[Stillinger-Weber (force field)] Cd5S2SeTe2 in I-4m2: shear modulus (Hill average) = 26.93 GPa, Young's modulus (Hill average) = 68.44 GPa, elastic constant C11 = 82.26 GPa, elastic constant C12 = 27.18 GPa, elastic constant C13 = 36.83 GPa, elastic constant C33 = 82.34 GPa
[PET-MAD-S 1.6 (machine-learned potential)] SrCu2Al in R-3m: shear modulus (Hill average) = 27.07 GPa, Young's modulus (Hill average) = 69.36 GPa, elastic constant C11 = 134.1 GPa, elastic constant C12 = 46.06 GPa, elastic constant C13 = 19.25 GPa, elastic constant C33 = 70.75 GPa
[PBEsol] Y4SeS5 in P-1: shear modulus (Hill average) = 31.21 GPa, Young's modulus (Hill average) = 78.86 GPa, highest zone-centre vibration of the computed cell = 305.9 cm⁻¹, energy of mixing from Y2Se3 and Y2S3 in the C2/c structure = -3.332 meV/atom, Poisson's ratio (Hill average) = 0.264, longitudinal speed of sound in a polycrystal = 5.018 km/s
[PBEsol] InGa3As2Sb2 in Amm2: shear modulus (Hill average) = 29.82 GPa, Young's modulus (Hill average) = 75.80 GPa, Poisson's ratio (Hill average) = 0.271, Vickers hardness (empirical estimate) = 4.502 GPa, longitudinal speed of sound in a polycrystal = 4.147 km/s, transverse speed of sound in a polycrystal = 2.324 km/s
[CHGNet 0.3.0 (machine-learned potential)] BaMgSO in Cmcm: shear modulus (Hill average) = 18.60 GPa, Young's modulus (Hill average) = 49.65 GPa, highest zone-centre vibration of the computed cell = 584.5 cm⁻¹, Poisson's ratio (Hill average) = 0.335, longitudinal speed of sound in a polycrystal = 4.247 km/s, transverse speed of sound in a polycrystal = 2.117 km/s
[PET-OMAD-S+D3(BJ) (machine-learned potential)] CaMgAsCl in R-3m: shear modulus (Hill average) = 23.29 GPa, Young's modulus (Hill average) = 59.20 GPa, elastic constant C11 = 89.00 GPa, elastic constant C12 = 40.30 GPa, elastic constant C13 = 34.82 GPa, elastic constant C33 = 37.93 GPa
[PBEsol] In3GaSb4 in I-42m: shear modulus (Hill average) = 22.82 GPa, Young's modulus (Hill average) = 58.52 GPa, elastic constant C11 = 65.37 GPa, elastic constant C12 = 34.36 GPa, elastic constant C13 = 34.46 GPa, elastic constant C33 = 65.11 GPa
[PET-OMat-S+D3(BJ) (machine-learned potential)] HgZn2S3 in P63mc: shear modulus (Hill average) = 25.91 GPa, Young's modulus (Hill average) = 68.99 GPa, elastic constant C11 = 98.47 GPa, elastic constant C12 = 51.17 GPa, elastic constant C13 = 46.76 GPa, elastic constant C33 = 130.1 GPa
[GAM] Ga2SnTe in I-42d: shear modulus (Hill average) = 19.03 GPa, Young's modulus (Hill average) = 46.67 GPa, elastic constant C11 = 46.59 GPa, elastic constant C12 = 20.18 GPa, elastic constant C13 = 18.57 GPa, elastic constant C33 = 48.17 GPa
[PET-OMat-S (machine-learned potential)] BaSrBiAsO6 in R3: shear modulus (Hill average) = 19.97 GPa, Young's modulus (Hill average) = 56.84 GPa, elastic constant C11 = 179.7 GPa, elastic constant C12 = 107.9 GPa, elastic constant C13 = 83.68 GPa, elastic constant C33 = 195.2 GPa
[MACE-MPA-0 (machine-learned potential)] PtAu2In in P4/mmm: shear modulus (Hill average) = 25.30 GPa, Young's modulus (Hill average) = 71.58 GPa, elastic constant C11 = 172.9 GPa, elastic constant C12 = 135.2 GPa, elastic constant C13 = 121.4 GPa, elastic constant C33 = 161.7 GPa
[PBEsol] CaPb2SnTe4 in P2/m: shear modulus (Hill average) = 25.05 GPa, Young's modulus (Hill average) = 63.21 GPa, Poisson's ratio (Hill average) = 0.262, longitudinal speed of sound in a polycrystal = 3.348 km/s, transverse speed of sound in a polycrystal = 1.901 km/s
[PBEsol] Sc2YAl3N6 in P3m1: shear modulus (Hill average) = 143.0 GPa, Young's modulus (Hill average) = 352.1 GPa, elastic constant C11 = 419.1 GPa, elastic constant C12 = 131.5 GPa, elastic constant C13 = 93.64 GPa
[PBEsol] calcium metatantalate in P4/mmm: shear modulus (Hill average) = 95.96 GPa, Young's modulus (Hill average) = 250.0 GPa, elastic constant C11 = 445.9 GPa, elastic constant C12 = 57.88 GPa, elastic constant C13 = 107.1 GPa
[MACE-MPA-0 (machine-learned potential)] Ti4Ta4CrMo in P-1: shear modulus (Hill average) = 45.39 GPa, Young's modulus (Hill average) = 124.0 GPa, highest zone-centre vibration of the computed cell = 231.5 cm⁻¹, energy of mixing from Ti2Ta2Mo and Ti2Ta2Cr in the C2/m structure = 5.086 meV/atom, Poisson's ratio (Hill average) = 0.367, longitudinal speed of sound in a polycrystal = 4.521 km/s
[MACE-MPA-0 (machine-learned potential)] Mo3Cr in Immm: shear modulus (Hill average) = 107.0 GPa, Young's modulus (Hill average) = 284.8 GPa, Poisson's ratio (Hill average) = 0.331, longitudinal speed of sound in a polycrystal = 6.673 km/s, transverse speed of sound in a polycrystal = 3.352 km/s, elastic Debye temperature = 455.7 K